Ba5Cl2Br8 (P4/n) by PBE (remark: doubtful: it includes the strain energy of another functional's geometry) → formation energy -2.35 eV per atom
Na2CdPb (F-43m) by PET-MAD-S 1.6 (machine-learned potential) → formation energy -0.24 eV per atom
HfO₄Sn (Cm, monoclinic) by r²SCAN → formation energy -2.72 eV per atom
Ge2SeS, sheet by rev-vdW-DF2 (remark: doubtful: it includes the strain energy of another functional's geometry) → formation energy -0.19 eV per atom
PbS₃SeW (P3m1, trigonal) by SevenNet-l3i5 (machine-learned potential) (remark: doubtful: it includes the strain energy of another functional's geometry) → formation energy -0.13 eV per atom
C₆TaTi₅ (C2/m, monoclinic) by LDA (remark: doubtful: it includes the strain energy of another functional's geometry) → formation energy -0.93 eV per atom
C₃NbTa₂ (P3̄m1, trigonal) by PBE → formation energy -0.64 eV per atom
F₃LiMg (Cmcm, orthorhombic) by PBEsol (remark: doubtful: it includes the strain energy of another functional's geometry) → formation energy -3.21 eV per atom
Hg4SSe3 (P3m1) by PET-OMat-S (machine-learned potential) → formation energy -0.17 eV per atom
Ag₃Se₂ (P4̄2₁m, tetragonal) by PBEsol → formation energy -0.01 eV per atom
NbMnSi (P-62m) by PBEsol → formation energy -0.62 eV per atom
L12 NbRu₃ by PBEsol → formation energy -0.12 eV per atom
IrO₅W (I4mm, tetragonal) by PBE → formation energy -1.27 eV per atom
AlGeMo₆ (Pm3̄, cubic) by PBE → formation energy -0.21 eV per atom
Mg₂Na₂SeSi (Pmm2, orthorhombic) by PW91 → formation energy -0.36 eV per atom
O₃SiSn (R32, rhombohedral) by PW91 (remark: doubtful: it includes the strain energy of another functional's geometry) → formation energy -1.60 eV per atom